Simulation summary

Within GFN1-xTB (tight binding), WMoS2Se2 in P3m1 (+2% biaxial strain in the (0001) plane, other dimensions held) (remark: without LO-TO splitting) is found to have a highest zone-center phonon of 408 cm-1. Within PET-MAD-S 1.6+D3(BJ) (machine-learned potential), HSi in P-3m1 (-3% isotropic strain within the (0001) plane) is found to have a lowest optical phonon at the zone centre (negative if imaginary) of 416.0 cm⁻¹. Ge2InO6Ta in P4/mmm was studied in MACE-MPA-0 (machine-learned potential) (remark: without LO-TO splitting), where its highest zone-center phonon equals 773 cm-1. Within MACE-MPA-0 (machine-learned potential), OPPbY in P4/mmm is found to have a shear modulus (Hill average) of 38.58 GPa, a Young's modulus (Hill average) of 102.0 GPa, an elastic constant C11 of 152.8 GPa, an elastic constant C12 of 85.56 GPa, an elastic constant C13 of 54.22 GPa and an elastic constant C33 of 169.8 GPa. Hf2NbO8Zr in P2 was studied in PBE (remark: doubtful), where its density of states within about 0.4 eV of the Fermi level equals 0.342 states/eV per atom. Al3AsP2 in P3m1 was studied in PET-OMat-S (machine-learned potential), where its bulk modulus equals 77 GPa. C5Ti8 in R-3m (+3% isotropic strain within the (0001) plane) was studied in SCAN, where its density of states within about 0.4 eV of the Fermi level equals 0.479 states/eV per atom. NbO4W in I-4m2 (+2.4% isotropic strain within the (001) plane) was studied in r2SCAN, where its strain normal to the (001) plane equals -0.583 %.